DFT results

* Sr3Zn2Sn2 (Immm, orthorhombic), (010)-oriented surface, 12.0 Å thick layer: HSE06 hybrid DFT calculated band gap E_g 0.00 eV
* Ta2Ru (I4/mmm, tetragonal): DFT (PBEsol) calculated band gap E_g 0.00 eV
* SrAgVTe3 (P2_1/m, monoclinic), (001)-oriented surface, 9.4 Å thick layer: mBEEF calculated band gap E_g 0.00 eV
* LaZnSi (I4_1md, tetragonal), (110)-oriented surface, 4.5 Å thick layer: HISS calculated band gap E_g 0.00 eV
* D019 WIr3, (10-10)-oriented surface, 9.5 Å thick layer: r2SCAN+D3(BJ)-ATM calculated band gap E_g 0.00 eV
* In6N3PAs2 (P31m, trigonal): N12 calculated band gap E_g 0.00 eV
* RbScTe2 (P6_3/mmc, hexagonal), (11-20)-oriented surface, 6.4 Å thick layer: r2SCAN+D3(BJ) calculated band gap E_g 1.11 eV
* CoNi3Cu2 (P4mm, tetragonal), (110)-oriented surface, 7.0 Å thick layer: HSE06 hybrid DFT calculated band gap E_g 0.00 eV
* SrScHfPt2 (I-4m2), (100) surface, 9.1 Å film: DFT (PBEsol) calculated band gap E_g 0.00 eV
* BaPt2GeBi (P21/m), (100) surface, 9.5 Å film: HISS calculated band gap E_g 0.00 eV
* Ti2GaN (R3m), (11-20) surface, 8.9 Å film: r2SCAN meta-GGA calculated band gap E_g 0.00 eV
* CaBi2O6 (P-31m, trigonal): DFT (PBEsol) calculated band gap E_g 1.13 eV
* CuBO2 (I-42d, tetragonal), (110)-oriented surface, 15.2 Å thick layer: HISS calculated band gap E_g 3.97 eV
* TiMo2Al2 (P4/mbm, tetragonal): TM calculated band gap E_g 0.00 eV
* L12 CrCo3 (Pm-3m): DFT (PBEsol) (remark: doubtful) calculated band gap E_g 0.00 eV
* Ba2SrB2O6 (C2/m), (100) surface, 8.5 Å film: HISS+SOC calculated band gap E_g 4.77 eV
* La6CN2 (P-1, triclinic), (110)-oriented surface, 9.2 Å thick layer: HSE06 hybrid DFT calculated band gap E_g 0.00 eV
* HgCd3Te4 (Cm): HLE16 calculated band gap E_g 0.94 eV [lab value: Cd0.75Hg0.25Te (alloy, F-43m): optical gap = 1.03 eV (film, electrodeposited, annealed at 300 C, optical absorption)]
* TiF (R-3m, rhombohedral), free-standing 2D crystal, layer count 4: HSE06+D3(BJ) calculated band gap E_g 0.00 eV
* Ti5V3O16 (P1, triclinic): DFT (PBEsol) calculated band gap E_g 0.00 eV
* BaSrNi2O6 (P-6m2, hexagonal): HSE06 hybrid DFT calculated band gap E_g 3.21 eV
* Co2NiCu (P3m1, trigonal), (11-20)-oriented surface, 3.7 Å thick layer: HSE06 hybrid DFT calculated band gap E_g 0.00 eV
* Ca10N4Se3S (P1, triclinic): DFT (PBEsol) calculated band gap E_g 1.29 eV
* Pd5Au2Sb (I4/mmm, tetragonal), (100)-oriented surface, 6.1 Å thick layer: r2SCAN meta-GGA calculated band gap E_g 0.00 eV